Computed values

r2SCAN run on indium gallium oxide (amorphous, 1 In per 1 Ga), O atom (bonded to 1 In and 2 Ga; 2.83 Å from the defect) at an O vacancy (charge 0; the missing O was bonded to 1 In and 2 Ga; nearest metals In at 1.3 Å, Ga at 1.6 Å, In at 3.5 Å, Ga at 3.5 Å and Ga at 3.5 Å) (remark: not checked against measurements; a learned potential made the glass; includes a lasting rearrangement of the glass; with the core hole its sign may differ) finished: initial-state O 1s binding energy relative to the average for oxygen in the defect-free film = 0.16 eV, defect-induced initial-state shift in the O 1s binding energy of the same atom = -0.23 eV